Task: estimate the PBEsol ΔSCF on r²SCAN+rVV10 geometries result for a surface Ti atom (bonded to 5 N, and to O of the adsorbate; 0.5 Å above the adsorbate-free surface's top heavy atom) beside the adsorbed product of the step RuO4 → RuO3* + O* on bare, unpassivated (100) TiN (adsorption density 0.86 nm⁻²) (remark: its lab check passed, but had no case like this; may be in another magnetic state; the product may have lower forms).
Answer: Ti 2p3/2 core-level shift with respect to the substrate line 0.02 eV